Q: What does HSE give for AcGaO3 (space group Pm-3m)?
A: The V/N is 12 Å³ per atom.

Q: What does r2SCAN+rVV10 give for Br1 Cs3 Ge2 Pd2 (space group Cmcm)?
A: The theoretical density is 4.77 g cm⁻³, the decomposition energy (negative if stable) is 100 meV per atom, the atomisation energy per atom is 3.31 eV atom⁻¹ and the N(EF) is 0.28 per eV per atom.

Q: What does GGA-PBEsol give for As1 Ni1 Sc1 (space group F-43m)?
A: The electronic part of the relative permittivity (εel) is 17.37, the minimum optical phonon frequency at q = 0 is 216 cm-1, the wavenumber of the highest vibrational mode at the Brillouin zone center with TO–LO splitting is 291 cm-1, the mean Born dynamical charge on Ni is -2.55 e and the refractive index for light polarised along the slowest principal axis is 4.17.

Task: estimate the r²SCAN result for Ra2H3Br (space group P-3m1).
Answer: V/N 24 Å³ per atom

Q: What does G0W0 with spin-orbit coupling give for Li2 Nb1 S3 (space group P-1)?
A: The computed band-gap energy is 1.0 eV.

Q: What does a fit to the RPA's screening (on r2SCAN's bands) give for Ba1 H1 Hg1 Sb1 (space group P3m1)?
A: The inverse range of the dielectric screening is 1.17 Å⁻¹.

Task: estimate the r2SCAN+rVV10 result for Se1 Te1 Y1 (space group Cmcm).
Answer: theoretical density 5.88 g cm⁻³, decomposition energy (negative if stable) 46 meV per atom, atomisation energy per atom 4.84 eV atom⁻¹ and N(EF) 0.15 per eV per atom

Task: estimate the r2SCAN+rVV10 result for BeSn2OF4 (space group P-1).
Answer: formation enthalpy -2.6 eV atom⁻¹